Task: estimate the PBEsol result for NbMo3 (space group Cmmm) (-2% uniaxial strain along [010]).
Answer: density of states within about 0.2 eV of the Fermi level 0.514 states/eV per atom, mean Fermi velocity 7.128 10⁵ m/s, energy relative to the unstrained cell 5.979 meV/atom and uniaxial stress, positive in tension -6.022 GPa